First-principles data

| formula | space group | system | measured | theory | remark | result |
|---|---|---|---|---|---|---|
| rhombohedral FeRh$_{4}$Si$_{2}$ | R$\bar{3}$m, rhombohedral | - | - | HSE06 | - | density of states within about 0.2 eV of the Fermi level 0.231 states/eV per atom; spin polarisation near the Fermi level -17.08 %; largest spin moment on one atom 3.570 μB |
| FePd2Zn | P4/mmm | (110) surface, 5.9 Å film | - | HSE06 | - | density of states within about 0.2 eV of the Fermi level 0.201 states/eV per atom; spin polarisation near the Fermi level -0.18 %; largest spin moment on one atom 3.549 μB |
| ScZrBi | - | (001) film, about 8 Å thick (on the ordered crystal's own axes) | - | LDA | - | density of states within about 0.2 eV of the Fermi level 0.838 states/eV per atom |
| tetragonal ScVFe$_{2}$(110) | P4/mmm, tetragonal | 4.1 Å thick film | - | WC | doubtful | density of states within about 0.2 eV of the Fermi level 0.899 states/eV per atom; spin polarisation near the Fermi level -18.18 %; largest spin moment on one atom 1.763 μB |
| monoclinic Pt$_{7}$Ag$_{5}$(100) | P2/m, monoclinic | 5.9 Å thick film | - | r2SCAN | - | density of states within about 0.2 eV of the Fermi level 0.936 states/eV per atom |
| rhombohedral Ta$_{2}$BSe$_{2}$ | R$\bar{3}$m, rhombohedral | atomically thin sheet, 2L | - | TASK | - | density of states within about 0.2 eV of the Fermi level 0.272 states/eV per atom |
| Ge2 Nd1 Rh2 | I4/mmm | - | ordered moment 3.02 μB (for Nd) | PBEsol+SOC | - | density of states within about 0.2 eV of the Fermi level 1.227 states/eV per atom; largest spin moment on one atom 3.036 μB; largest orbital moment on one atom, in size 2.008 μB |
| W2Mo2Co | Cm | (010) surface, 4.7 Å film | - | HSE06 | - | density of states within about 0.2 eV of the Fermi level 0.502 states/eV per atom; spin polarisation near the Fermi level -12.84 %; largest spin moment on one atom 1.950 μB |
| tetragonal SrRu$_{2}$GeAs(100) | I4mm, tetragonal | 6.3 Å thick film | - | HSE06 | - | density of states within about 0.2 eV of the Fermi level 0.538 states/eV per atom |
| Cr3CN | Cmcm | - | - | PBEsol | - | density of states within about 0.2 eV of the Fermi level 0.906 states/eV per atom; shear modulus (Hill average) 144.6 GPa; Young's modulus (Hill average) 381.1 GPa; Poisson's ratio (Hill average) 0.318; longitudinal speed of sound in a polycrystal 8.753 km/s; transverse speed of sound in a polycrystal 4.521 km/s |
| orthorhombic Ti$_{3}$TaW$_{4}$ | Cmm2, orthorhombic | - | - | r2SCAN | - | density of states within about 0.2 eV of the Fermi level 1.131 states/eV per atom |
| tetragonal Sc$_{3}$Pt$_{2}$In(101) | P4/mmm, tetragonal | 6.3 Å thick film | - | r2SCAN | doubtful | density of states within about 0.2 eV of the Fermi level 0.903 states/eV per atom |
| tetragonal FeRh$_{5}$Ga$_{4}$(101) | P4/mmm, tetragonal | 11.7 Å thick film | - | r2SCAN | - | density of states within about 0.2 eV of the Fermi level 0.321 states/eV per atom; spin polarisation near the Fermi level -10.82 %; largest spin moment on one atom 3.462 μB |
| tetragonal Sc$_{2}$BiO(001) | P4/nmm, tetragonal | 8.3 Å thick film | - | r2SCAN | - | density of states within about 0.2 eV of the Fermi level 0.690 states/eV per atom |
| orthorhombic TiPt(001) | Pnma, orthorhombic | 10.9 Å thick film | - | TM | - | density of states within about 0.2 eV of the Fermi level 0.860 states/eV per atom |
| B19 WIr(110) | - | 5.9 Å thick film | - | vdW-DF-C09 | - | density of states within about 0.2 eV of the Fermi level 0.928 states/eV per atom |
| Ti2BN | Cmcm | (001) surface, 9.0 Å film | - | r2SCAN | - | density of states within about 0.2 eV of the Fermi level 0.418 states/eV per atom |
| tetragonal TaV$_{2}$W$_{3}$ | P4/mmm, tetragonal | - | - | r2SCAN-L | - | density of states within about 0.2 eV of the Fermi level 0.836 states/eV per atom |
| trigonal ScHfN(11$\bar{2}$0) | P3m1, trigonal | 4.8 Å thick film | - | HISS | - | density of states within about 0.2 eV of the Fermi level 0.612 states/eV per atom |
| BaMg | - | (101) film, about 12 Å thick | - | vdW-DF-cx | - | density of states within about 0.2 eV of the Fermi level 1.071 states/eV per atom |
| tetragonal CrGeO$_{4}$(110) | I4$_{1}$md, tetragonal | 6.6 Å thick film | - | r2SCAN | - | density of states within about 0.2 eV of the Fermi level 0.312 states/eV per atom; spin polarisation near the Fermi level 100 %; largest spin moment on one atom 2.308 μB |
| rhombohedral ScZrN$_{2}$ | R$\bar{3}$m, rhombohedral | - | - | HISS | - | density of states within about 0.2 eV of the Fermi level 0.201 states/eV per atom; mean Fermi velocity 9.536 10⁵ m/s |
| tetragonal Nb$_{5}$Cr$_{4}$Fe(110) | P4/mmm, tetragonal | 8.6 Å thick film | - | HSE03 | - | density of states within about 0.2 eV of the Fermi level 0.701 states/eV per atom; spin polarisation near the Fermi level -26.38 %; largest spin moment on one atom 3.342 μB |
| cubic ruthenium monohydride(110) | Fm$\bar{3}$m, cubic | 5.6 Å thick film | - | HSE06 | - | density of states within about 0.2 eV of the Fermi level 0.380 states/eV per atom |
| Ca2PdAu | P21/m | (010) surface, 6.7 Å film | - | WC | - | density of states within about 0.2 eV of the Fermi level 0.560 states/eV per atom |
| Sc6Zr2Ag | P-62m | - | - | WC | - | density of states within about 0.2 eV of the Fermi level 1.226 states/eV per atom |
| tetragonal CaMgLaAg(110) | P4mm, tetragonal | 10.6 Å thick film | - | r2SCAN | - | density of states within about 0.2 eV of the Fermi level 0.869 states/eV per atom |
| Sr3Mg2Al4 | C2/m | (010) surface, 9.6 Å film | - | PBEsol | - | density of states within about 0.2 eV of the Fermi level 0.645 states/eV per atom |
| monoclinic MnSnSe$_{4}$ | P2/m, monoclinic | - | - | PBEsol+SOC | - | density of states within about 0.2 eV of the Fermi level 0.255 states/eV per atom; largest spin moment on one atom 2.996 μB; largest orbital moment on one atom, in size 0.038 μB |
| Ba2Pd6GeAs | R-3m | - | - | r2SCAN | - | density of states within about 0.2 eV of the Fermi level 0.410 states/eV per atom |
| tetragonal FeNi$_{2}$(110) | I4/mmm, tetragonal | 8.7 Å thick film | - | WC | - | density of states within about 0.2 eV of the Fermi level 0.966 states/eV per atom; spin polarisation near the Fermi level -56.44 %; largest spin moment on one atom 2.961 μB |
| MgZrNi$_{2}$ | - | (010)-oriented slab, slab thickness of about 10 Å, indexed in the ordered cell, Mg atoms nearest the surface replaced with In | - | HSE12s | - | density of states within about 0.2 eV of the Fermi level 0.549 states/eV per atom |